Simulation summary

We ran r²SCAN on a Ga atom (bonded to 4 O; 3.44 Å from the defect) at an O vacancy holding one H (charge -1; as H on metal; the missing O was bonded to 2 In and 2 Zn; nearest metals Zn at 1.9 Å, In at 2.0 Å, In at 2.5 Å, Zn at 2.8 Å and In at 3.5 Å) in melt-quenched amorphous InGaZnO₄ (quench rate 270 K/ps) (remark: not checked against measurements; a learned potential made the glass; metals trap two of the electrons, and in HSE06 such forms are almost never as stable as charge +1; includes a lasting rearrangement of the glass; without the cell's charged background, about 0.2 eV higher per unit of positive charge; with the core hole its sign may differ) and found that its initial-state ΔBE(Ga 1s) vs. the Ga mean in the defect-free film is -0.58 eV and its initial-state Ga 1s core-level binding energy shift relative to the same atom in the defect-free structure is -0.10 eV.